First-principles data

r2SCAN with a full core hole gives an O atom (of a hydroxyl; neighbours In at 2.05 Å (which has 6 O), In at 2.12 Å (6 O); H at 0.978 Å; 0.98 Å from the defect) at interstitial H (charge +1; as a hydroxyl; nearest metals Ga at 2.3 Å, In at 2.5 Å, Zn at 2.5 Å, In at 2.8 Å and In at 3.4 Å) in amorphous InGaZnO4 (1 eV broadening, energy scale calibrated to ZnO's measured peak) (remark: not checked against measurements; a learned potential made the glass; includes a lasting rearrangement of the glass) an O K-edge σ_abs at peak 1 of 2 of 0.76 Mb and a σ_abs at O K-edge peak 2 of 2 of 1.25 Mb. LAK with a full core hole on r2SCAN geometries predicts that an O atom (neighbours Ga at 1.83 Å (which has 4 O), In at 2.10 Å (6 O), In at 2.21 Å (6 O)) in amorphous oxide with a metal composition of In:Ga:Zn = 2:1:1 (no defects, quench #5, broadening = 1 eV, energy calibrated to expt. ZnO peak) (remark: not checked against measurements; a learned potential made the glass) has an O K-edge σ_abs at peak 1 of 3 of 1.19 Mb, a σ_abs at O K-edge peak 2 of 3 of 0.63 Mb and an O K-edge NEXAFS cross section at the 3rd of 3 maxima of 0.51 Mb.